First-principles data

Lu1 Y1 (P$\bar{3}$m1, #164), superlattice period 2 + 2
functional: r²SCAN-L
remark: doubtful: it includes the strain energy of another functional's geometry
formation energy: 0.01 eV/atom

Hf1 Pd1 Si1 (Pnma, #62)
functional: r2SCAN
formation energy: -0.98 eV/atom

Al1 Au2 Sc4 Zn1 (R$\bar{3}$m, #166)
functional: PBEsol
formation energy: -0.61 eV/atom

Mo2 Nb3 Ta1 Ti1 (R3m, #160), superlattice period 1 + 1
functional: r²SCAN+D3(BJ)
formation energy: -0.08 eV/atom

Au2 Sc1 Ti1 (Pmm2, #25), superlattice period 1 + 1
functional: WC
formation energy: -0.60 eV/atom

In1 Sc1 Se1 Te1 (Pm, #6), superlattice period 1 + 1
functional: PET-OMat-S (machine-learned potential)
formation energy: -1.02 eV/atom

Ag3Au3Sn2 (Pmn21), 2 + 2 superlattice
functional: PET-MAD-S 1.6 (machine-learned potential)
formation energy: 0.02 eV/atom

RhAl2Cu2 (P4/m), 1 + 1 superlattice
functional: MS2
remark: doubtful: it includes the strain energy of another functional's geometry
formation energy: -0.45 eV/atom

Al4 Pd1 Rh1 (P4/mmm, #123), superlattice period 1 + 1
functional: PBEsol
formation energy: -0.62 eV/atom

SrMg2Cu (Cmcm)
functional: LDA
remark: doubtful: it includes the strain energy of another functional's geometry
formation energy: -0.08 eV/atom

Hf2 Rh3 Ru1 Zr2 (Amm2, #38), superlattice period 1 + 1
functional: MS0
remark: doubtful: it includes the strain energy of another functional's geometry
formation energy: -0.88 eV/atom

Ce2 Ir1 Pt1 Si2 (Imm2, #44), superlattice period 1 + 1
functional: PBEsol
formation energy: -0.98 eV/atom

MnAl2Ga (P63/mmc)
functional: PBEsol
formation energy: -0.15 eV/atom

Ag1 Cu1 Mg4 Ru2 (P4/mmm, #123), superlattice period 1 + 1
functional: HSE06
formation energy: -0.07 eV/atom

Co1 Si1 V1 (P6$_{3}$/mmc, #194)
functional: RPA@r²SCAN
formation energy: -0.40 eV/atom

Ag1 Hf2 Hg1 Ni8 (P$\bar{4}$m2, #115), superlattice period 1 + 1
functional: LDA
remark: doubtful: it includes the strain energy of another functional's geometry
formation energy: -0.40 eV/atom

Ni4 Sc1 Zn1 (F$\bar{4}$3m, #216)
functional: PBEsol
formation energy: -0.42 eV/atom

Sc2Co3Ir3B4 (P6/mmm), 1 + 1 superlattice
functional: PET-OMat-S (machine-learned potential)
formation energy: -0.53 eV/atom

Ag1 Pt2 (P$\bar{3}$m1, #164)
functional: r2SCAN
formation energy: -0.02 eV/atom

Al2 Co2 Ge1 Si1 (P4/nmm, #129), superlattice period 2 + 2
functional: PET-OMat-S (machine-learned potential)
formation energy: -0.40 eV/atom

MnP-type palladium monogermanide
functional: LDA
remark: doubtful: it includes the strain energy of another functional's geometry
formation energy: -0.51 eV/atom

AuCu2 (Cmcm)
functional: MACE-MPA-0 (machine-learned potential)
formation energy: -0.04 eV/atom

joséite-B (Bi$_{4}$Te$_{2}$S)
functional: r²SCAN+D3(BJ)
formation energy: -0.25 eV/atom

Ag1 Al4 Co1 Ni1 Pt1 (Pmm2, #25), superlattice period 2 + 2
functional: r2SCAN
remark: doubtful: it includes the strain energy of another functional's geometry
formation energy: -0.56 eV/atom